Ba₂CaRuS₆ (I4/m) was studied in r²SCAN, where its formation energy equals -1.4 eV per atom.